{"formula": "amorphous InGaZnO4 cooled from the melt at 270 K/ps", "case": "O atom (bonded to 3 Ga; 2.92 Å from the defect) at an O vacancy (charge +2; the missing O was bonded to 1 In, 2 Ga and 1 Zn; nearest metals Ga at 2.1 Å, In at 2.2 Å, Ga at 2.3 Å, Zn at 2.4 Å and Ga at 3.6 Å)", "xc": "HSE06 on r2SCAN geometries", "remark": "such values missed their lab check; a learned potential made the glass", "oxygen-17 quadrupolar coupling C_Q [MHz]": 6.22}